Formula & Space group & Method & Result \\
\hline
C₁₃H₁₁NO₅ & P1̄ & r2SCAN+rVV10 & volume 9.4 Å³/atom \\
RaIr4S8 & C2/m & DFT-HSE06 & calculated band gap 1.52 eV \\
Y2ScAl & Imm2 & DFT-r2SCAN & mean interband ε2 from 800 to 2500 nm 31 \\
Hf₃Pd₄Sb₄ & I4̄2m & r2SCAN shifted to the HSE06 gap & refractive index at 589 nm (across c) 4.88; refractive index at 589 nm (along c) 5.19 \\